GeSi2 (100) (#12), 5.9 Å slab, dangling bonds saturated with H by HSE06@PBE → calculated minimum vertical band gap 2.167 eV
bcc Au by DFT (PBEsol) (remark: doubtful) → mean density of states in a window of roughly ±0.2 eV centred on E_F 0.281 states/eV per atom